At the WC level, the (001) surface of LiNbO3 (C2/c) (9.8 Å film) shows a theoretical band gap E_g of 2.82 eV. Measurements on bulk LiNbO3 (R3c) find an optical gap of 3.8 eV (single crystal, onset of fundamental absorption, approximate).
At the HSE06@PBE level, a (10-10) film of ZnTe (about 11 Å thick, with Se for the outermost Te) shows a VBM depth below vacuum of 5.98 eV.
According to PBE, orthorhombic ordered InP0.5As0.5 (Pmn2_1, orthorhombic) has a volume of 27.8 Å³ per atom.
According to r²SCAN, the (110) surface of zinc-blende AlAs (F-43m) (12.2 Å film) has a VBM depth below vacuum of 5.63 eV. As measured, AlAs (F-43m) has an ionisation energy of 6 eV.
According to WC, the (11-20) surface of wurtzite AlSb (P63mc) (10.9 Å film) has a VBM depth below vacuum of 4.89 eV. Experiment gives AlSb (phase not stated) an ionisation energy of 5.22 eV (photothreshold).
According to MACE-MPA-0 (machine-learned potential), the (100) surface of Pt2InAs (Pmn21) (3.7 Å film) has a γ_surf of 0.60 J/m2.
According to HSEsol, a two-dimensional (2D) nanosheet of CrNbSe2S2 has a theoretical band gap E_g of 0.00 eV.
At the r²SCAN level, a (100) slab of orthorhombic MgPb (Pmma, orthorhombic) (slab thickness = 13.3 Å) (remark: doubtful: it includes the strain energy of another functional's geometry) shows a γ_surf of 0.38 J/m2.
At the PBE+rVV10L level, Si incorporated on the Ge sublattice (Si_Ge) (next to 4 Ge) in rhombohedral ordered Sn0.375Ge0.625 (R3, rhombohedral) (site fraction 1/20) (remark: doubtful: it includes the strain energy of another functional's geometry) shows a ΔE_sub of 0.16 eV.
According to PET-OMat-S (machine-learned potential), tetragonal Ti2Nb2CN3 (I4/mmm, tetragonal) has a bulk modulus of 276 GPa.
According to AM05, the (100) surface of HfPtSi2 (Pmn21) (6.2 Å film) has a work function of 4.25 eV.
At the r²SCAN level, a film, in (10-10) orientation, of Ru (approximately 12 Å thick, with Cu on the outermost Ru sites) shows a D(E) averaged from about 0.2 eV below to about 0.2 eV above E_F of 0.986 states/eV per atom.